Computed values

We ran HSE06 on Sc4SbS2 (space group #63) (-3% (001) biaxial strain) and found that its density of states within about 0.4 eV of the Fermi level is 0.390 states/eV per atom, its energy relative to the unstrained cell is 17.57 meV/atom and its mean in-plane stress, positive in tension is -4.727 GPa.
We ran HSE06 on TiAlN2 (space group Pmmn) and found that its density of states within about 0.4 eV of the Fermi level is 0.236 states/eV per atom.
When PbRh2Cr (space group #139) (-1% (001) biaxial strain) is calculated with PBEsol, the density of states within about 0.4 eV of the Fermi level is 0.580 states/eV per atom, the largest spin moment on one atom is 2.742 μB, the energy relative to the unstrained cell is 2.073 meV/atom and the mean in-plane stress, positive in tension is -2.321 GPa.
When Mo2Ta4ZrHfC6 (space group #6) (+0.75% (010) biaxial strain) is calculated with r²SCAN+SOC, the density of states within about 0.4 eV of the Fermi level is 0.263 states/eV per atom.
We ran HSE06 on Co7Mo6 (space group #166) and found that its density of states within about 0.4 eV of the Fermi level is 0.520 states/eV per atom, its spin polarisation near the Fermi level is 2.28 % and its largest spin moment on one atom is 2.237 μB.
We ran r2SCAN on VKCs2Br6 (space group #225) (FM state) (remark: doubtful: the average over energy may be far from the value at the Fermi level itself, and can even change the other way) and found that its density of states within about 0.4 eV of the Fermi level is 0.414 states/eV per atom.
When ReWZr2S8 (space group P3m1) is calculated with r²SCAN+D3(BJ), the density of states within about 0.4 eV of the Fermi level is 0.346 states/eV per atom.
We ran LDA on Pt8Sc2P (space group #123) (at 4.5 GPa) and found that its density of states within about 0.4 eV of the Fermi level is 0.379 states/eV per atom.